[rev-vdW-DF2] surface reaction CH3C(CH2)C(C)CH2_ads → CH2C(C)C(CH2)CH2_ads + H_ads on single-crystal Ru(10-15): r(C···H) of the scissile bond in the transition structure = 1.55 Å, imaginary frequency of the transition state (magnitude, rigid slab) = 931 cm-1, q_Bader(ads) at the TS = -0.89 e, change in forward activation energy on including zero-point energy = -0.15 eV